formula & system & functional & P-O Wiberg bond order (bond to the leaving group) & net atomic charge of the phosphorus centre from intrinsic atomic orbitals [e] & IAO atomic charge on the departing O atom [e] \\
\hline
intermediate in the aqueous cleavage of the P-O bond of PO(OH)2-OPO(OH)2 (a cluster model of phosphosilicate glass) by H3PO4 & 3 further explicit waters, etchant at 1 mol/L, associative path; at this point: adduct & ωB97M-V/SMD//B3LYP-D4 & 0.52 & 2.24 & -0.97 \\